DFT results

TiSe5 (Cmcm), (041) surface by r²SCAN+rVV10 → surface energy 0.25 J/m2
(11-23) Ta2Mn3Ir surface (R-3m, No. 166) by r²SCAN → surface energy 2.47 J/m2
(001) Pb2InI5 surface (I4/mcm, No. 140) by r²SCAN+rVV10 → surface energy 0.17 J/m2
(01-12) Ti5Al2CN2 surface (R-3m, No. 166) by r²SCAN → surface energy 1.88 J/m2
Ca2MnSi2O7 (P-421m), (211) surface by r²SCAN → surface energy 1.04 J/m2
(11-1) Y6GaTe3Se2 surface (C2/m, No. 12) by r²SCAN+rVV10 → surface energy 0.97 J/m2
Be4Te3Se (P-4m2), (201) surface by r²SCAN+rVV10 (remark: may be polar) → surface energy 0.71 J/m2
Ti2V2C3 (R-3m), (10-17) surface by r²SCAN → surface energy 2.09 J/m2
(100) BaAl2Si2 surface (Pnma, No. 62) by r²SCAN → surface energy 0.87 J/m2
(20-1) Cu8Au2Si surface (C2/m, No. 12) by r²SCAN → surface energy 1.38 J/m2
BaCu2SnS4 (P3121), (10-11) surface by r²SCAN+rVV10 (remark: may be polar) → surface energy 0.65 J/m2
Y3IrO (Cmcm), (132) surface by r²SCAN → surface energy 1.07 J/m2
AgSbTe (Pnma), (010) surface by r²SCAN+rVV10 (remark: perhaps lowered by a distortion) → surface energy 0.42 J/m2
(211) In2Ti2O7 surface (Fd-3m, No. 227) by r²SCAN → surface energy 0.83 J/m2
(001) Lu2WO6 surface (P2/c, No. 13) by r²SCAN → surface energy 1.24 J/m2
(10-10) NiAs-type titanium monoarsenide surface by r²SCAN → surface energy 1.29 J/m2